RuNiCo (space group Imm2)
functional: RPBE
density of states within about 0.2 eV of the Fermi level: 1.249 states/eV per atom
mean Fermi velocity: 2.503 10⁵ m/s

GaAuLi2 (space group F-43m)
functional: r²SCAN+D3(BJ)
density of states within about 0.2 eV of the Fermi level: 0.283 states/eV per atom
mean Fermi velocity: 10.81 10⁵ m/s

Ni2GeSi (space group P21/m), (001) surface, 11.3 Å film
functional: DFT (PBEsol)
density of states within about 0.2 eV of the Fermi level: 0.425 states/eV per atom

L21 SnNi2Mg, (1 1 0)-oriented surface, d_slab = 8.7 Å
functional: DFT (PBE)
density of states within about 0.2 eV of the Fermi level: 0.580 states/eV per atom